DFT results

With optB86b-vdW on r2SCAN geometries, we obtain for solute Ru atoms in zirconium nitride (ZrN) (Fm-3m) (Δμ<sub>i</sub> ≤ 0 and vacancy E<sub>f</sub> ≥ 0 as the only bounds on the rich limits, no limits from other compounds) (remark: the same calculation in r2SCAN missed its lab check) an equilibrium E<sub>a</sub> for N-vacancy-assisted diffusion from the ground-state site, Zr-rich of 3.09 eV and an activation energy for N-vacancy-mediated diffusion at equilibrium under N-rich conditions, referenced to the most stable site of 10.53 eV.